Calculated properties

Within PBE0, As4Cd4GeP4Si3 [P1, No. 1] (remark: doubtful: it includes the strain energy of another functional's geometry) is found to have a ΔE_mix vs. Cc CdSiPAs and Cc CdGePAs of 0.591 meV/atom. As2Cd2GeP2Si [P1, No. 1] was studied in vdW-DF3-opt2 (remark: doubtful: it includes the strain energy of another functional's geometry), where its ΔE_mix vs. Cc CdSiPAs and Cc CdGePAs equals 0.329 meV/atom.